- SnCsSeS2 (P-1): r2SCAN+rVV10 shifted to the HSE06 gap refractive index n in the crystallographic c direction at λ = 589 nm 2.19, refractive index at 589 nm in a direction 22° from the a axis 2.48, refractive index n for 589 nm light polarised nearly perpendicular to (010) 2.67
- C14H14N2 (P-1): r2SCAN+rVV10 shifted to the HSE06 gap refractive index at 589 nm in a direction 36° from the a axis 1.72, n (λ = 589 nm, E at 50° to b) 1.75, 589 nm refractive index for polarization 40° off the c-axis 2.16
- PbAgNaF6 (P4_2nm): r2SCAN shifted to the HSE06 gap refractive index perpendicular to the c axis at 589 nm 1.87, refractive index n in the crystallographic c direction at λ = 589 nm 1.74
- O3-ScNaO2: r2SCAN shifted to the HSE06 gap refractive index perpendicular to the c axis at 589 nm 1.90, refractive index n in the crystallographic c direction at λ = 589 nm 1.79
- Zr2Y2S7 (Imm2): r2SCAN shifted to the HSE06 gap na(589 nm) 3.16, refractive index nb at 589 nm 3.28, refractive index n in the crystallographic c direction at λ = 589 nm 3.31
- C16H14N4 (P-1): r2SCAN+rVV10 shifted to the HSE06 gap refractive index at 589 nm in a direction 29° from the a axis 1.70, n (λ = 589 nm, E at 43° to b) 1.91, 589 nm refractive index for polarization 8° off the c-axis 2.29
- NaGaGeO4 (I-4): r2SCAN shifted to the HSE06 gap refractive index perpendicular to the c axis at 589 nm 1.66, refractive index n in the crystallographic c direction at λ = 589 nm 1.64
- TlCrWO6 (P312): r2SCAN+U shifted to the HSE06 gap refractive index perpendicular to the c axis at 589 nm 2.58, refractive index n in the crystallographic c direction at λ = 589 nm 2.48